Calculated properties

Compound; Space group; System; Method; Remark; σ_uniaxial (tensile > 0) [GPa]
monoclinic Al5 Cu1 Ni2 Ru2; P2/m; +1.2% [001] uniaxial strain; DFT (PBEsol); doubtful; 2.378
orthorhombic ordered Sn0.25Si0.75; Pmma; +3% [010] uniaxial strain; DFT (PBE); -; 2.472
rhombohedral Cd1 Cu1 O2; R3m; +1% [0001] uniaxial strain; DFT (PBE); doubtful; 0.765
orthorhombic Au1 Pd1 Sn8; C222; +1.6% [010] uniaxial strain; DFT (PBEsol); -; 0.540
rhombohedral Al2 La1 O6 Y1; R32; ε = +3.6% along [11-20], all other strain components zero; r2SCAN+D3(BJ); -; 12.42
rhombohedral Al1 Ga1 O3; R3c; -1% [0001] uniaxial strain; DFT (PBE); doubtful; -3.177
CuAu-ordered Ga2AsSb; P-4m2; +1.5% uniaxial strain along [001]; DFT (PBE); doubtful; 0.979
fcc Cu; -; +1.6% [111] uniaxial strain; DFT (PBEsol); doubtful; 3.565
hexagonal Co1 Cu1; P-6m2; +1% [11-20] uniaxial strain; DFT (PBEsol); doubtful; 2.205
monoclinic ordered Ba1.5Sr0.5OI2; Cm; ε = -3.6% along [010], all other strain components zero; DFT (PBE); -; -2.158
monoclinic Ge1 Si7 Sn4; Cm; +2% [010] uniaxial strain; GFN1-xTB (tight binding); -; 1.201
orthorhombic B2 C6 Cs1; Amm2; ε = +1.6% along [010], all other strain components zero; DFT (PBE); -; 5.071